Calculated properties

At the rSCAN level, KBaP (F-43m) shows a directional harmonic mean hole mass ⟨1/mh*⟩⁻¹ of 1.311 m₀. At the r2SCAN level, triclinic Ga3Nb2 (P-1) shows a theoretical density of 8.002 g/cm^3, an avg. NN distance rNN of 2.705 Å, a unit cell dimension a of 3.640 Å, a cell parameter along the b axis of 5.028 Å, a c lattice constant of 5.160 Å and a ⟨dNN⟩ (Nb site, 9-fold coordination) of 2.813 Å. According to LAK, tetragonal AlReV2 (P4_2/mmc) has a density of states within about 0.2 eV of the Fermi energy of 0.434 states/eV per atom. At the HSE06 level, orthorhombic Pb3Mg2S3Se2 (Imm2) (at 8 GPa) shows a theoretical VBM–CBM gap of 0.69 eV. At the G0W0+BSE level, triclinic C6H8B2O4 (P-1) (-1.2% biaxial strain in the (010) plane) shows an electron–hole binding energy of the lowest direct excitonic state of 1.488 eV, a spectral position of the lowest-energy bright exciton of 4.401 eV and an index of refraction n at a wavelength of 589 nm accounting for electron-hole attraction of 1.746. According to PBEsol, tetragonal RuTa3 (P4/mmm) (+1.5% biaxial strain in the (001) plane, other dimensions held) has a density of states within about 0.2 eV of the Fermi energy of 0.453 states/eV per atom, an average Fermi velocity of 5.359 10⁵ m/s, a total energy per atom referenced to zero strain of 12.64 meV/atom and an average in-plane stress (σxx + σyy)/2 (tensile > 0) of 8.017 GPa. According to r2SCAN, tetragonal In4Ti5 (I4/mmm) (+6.75% shear strain between [100] and [001]) has an avg. NN distance rNN of 2.804 Å, a shortest In–X distance (X in the first shell) of 2.843 Å and a longest In bond length in the first coordination shell of 3.467 Å. At the PBEsol level, trigonal Ta2Li2Se3S (P3m1) shows a theoretical density of 7.844 g/cm^3, an avg. NN distance rNN of 2.566 Å, a unit cell dimension a of 3.425 Å, a c lattice constant of 13.44 Å and a ⟨dNN⟩ (Ta site, 6-fold coordination) of 2.568 Å. At the r2SCAN level, monoclinic Ga2In2P3As (Pm) shows a directional harmonic mean hole mass ⟨1/mh*⟩⁻¹ of 0.175 m₀. According to PBEsol, Ba5BiAsO2 (Cm) has an E_f of -1.72 eV atom⁻¹. According to HSE06+D3(BJ), NbSn2S6 (C2/m) has a theoretical VBM–CBM gap of 0.00 eV. According to GW (G₀W₀@r²SCAN), orthorhombic hafnia (Pbcn) (+0.75% uniaxial strain along [001]) has a theoretical Eg^dir of 6.809 eV. In experiments on unstrained HfO2 (phase not stated), the smallest direct gap is 5.9 eV. According to r2SCAN, Sr4Cr2C (I41/amd) (remark: not the ground state) has an E_f of 0.50 eV atom⁻¹. According to PBEsol, MnCo2Al (Fm-3m) (-1.6% biaxial strain in the (110) plane) has a density of states within about 0.2 eV of the Fermi energy of 0.497 states/eV per atom, an average Fermi velocity of 1.534 10⁵ m/s, a near-EF spin polarization of 88.44 %, a largest single-site spin moment (m_max) of 2.568 μB, a total energy per atom referenced to zero strain of 8.489 meV/atom and an average in-plane stress (σxx + σyy)/2 (tensile > 0) of -7.871 GPa. At the rev-vdW-DF2 level, In2Sb2S3Te3 (P2/m) (+2.4% shear strain between [100] and [010]) shows a density of states within about 0.2 eV of the Fermi energy of 0.229 states/eV per atom, a total energy per atom referenced to zero strain of 1.218 meV/atom and a shearing stress (τ) of 0.586 GPa. According to rVV10, monoclinic C5H5FIN (P2_1/m) (remark: doubtful) has a directional harmonic mean hole mass ⟨1/mh*⟩⁻¹ of 2.142 m₀.